Computed values

crystal; symmetry; functional; remark; result
quadruple perovskite Fe4Cu3TbO12; -; r2SCAN+U; -; E_f -1.62 eV atom⁻¹
Ti7SiN8; Fm-3m, No. 225; DFT-r2SCAN; without LO-TO splitting; highest optical phonon frequency at Γ 656 cm⁻¹